PBEsol predicts that the band of the C-C stretch of CH3 bonded to C (mixed with the rock of CH3 bonded to C; the highest in wavenumber of 3 such; 3 modes per cell) at the reacting site after the step Hf(NEtMe)4 → Hf(NEtMe)3* + NEtMe* on bare Si(100), with buckled dimers (p(2×2)) (1.2 nm² cell) (remark: the product may have lower forms) has a harmonic wavenumber (intensity-weighted mean) of 1039 cm-1.
PBEsol at r²SCAN's lattice gives silicon at the aluminum position next to interstitial hydrogen (Si_Al–H_i) in θ-Al2O3 (C2/m) (charge 0, C1 symmetry, local vibrational mode: the 3rd highest of 3, a bend or wag of H across its bonds to Si and Al) a harmonic wavenumber of 1251 cm-1.
PBEsol at r²SCAN's lattice gives Hf on La's site next to N on O's site in hexagonal La2O3 (P-3m1) (charge 0, at a 4-fold site of O, C3v symmetry, local vibrational mode: the 3rd highest of 3, mostly of atoms other than the defect's N, 2-fold degenerate) (remark: its lab check passed, but had no case like this; may lie within the host's longitudinal optical band) a harmonic wavenumber of 553 cm-1.
rev-vdW-DF2 gives the band of the scissor of NH2 bonded to Si (3 modes per cell) at the reacting site before the step N-H* + Si(nPr)(OMe)3 → N-Si(nPr)(OMe)2* + MeOH on β-Si3N4(0001) with 6.0 NH2/nm² and 6.0 NH/nm² (cell area 1.5 nm²) (remark: such values missed their lab check in r2SCAN+rVV10) a harmonic wavenumber (intensity-weighted mean) of 1480 cm-1.
rev-vdW-DF2 gives the band of the C-H stretch of CH bonded to two C and Ru (the lower in wavenumber of 2 such; 4 modes per cell) at the reacting site after the step RuCp2 → Ru(C5H5)* + C5H5* on uncovered (0001) face of ruthenium (cell area 1.0 nm²) (remark: such values missed their lab check in r2SCAN+rVV10; the product may have lower forms) a harmonic wavenumber (intensity-weighted mean) of 3078 cm-1.
PBEsol predicts that the band of the antisymmetric C-H stretch of CH3 bonded to Si (6 modes per cell) at the reacting site before the step O-H* + HfCl4 → O-HfCl3* + HCl on (101)-oriented α-cristobalite SiO2 with 2.4 O–TMS and 2.4 OH surface groups per 100 Å² (cell area 1.6 nm²) (remark: such values missed their lab check in r2SCAN+rVV10; one of several forms of this termination) has a harmonic wavenumber (intensity-weighted mean) of 3043 cm-1.
HSE06 at r²SCAN's lattice gives beryllium at the gallium position next to calcium at the gallium position (Be_Ga–Ca_Ga) in β-Ga2O3 (charge 0, at a 6-fold site of Ga and a 4-fold site of Ga, C1 symmetry, local vibrational mode: the 2nd highest of 2, shared by the defect's O and Be) (remark: its lab check passed, but had no case like this) a harmonic wavenumber of 948 cm-1.
r²SCAN+rVV10 gives the band of the rock of CH3 bonded to C (mixed with the rock of CH2 bonded to C and N; the lower in wavenumber of 2 such; 2 modes per cell) at the reacting site after the step N-H* + Hf(NEtMe)4 → N-Hf(NEtMe)3* + HNEtMe on (NH2 + H)/AlN(10-10) at full coverage (one NH2 atop each surface Al, one H atop each surface N) (cell area 0.9 nm²) (remark: noisy force constants; the product may have lower forms) a harmonic wavenumber (intensity-weighted mean) of 788 cm-1 and a harmonic wavenumber with D in place of H of 581 cm-1.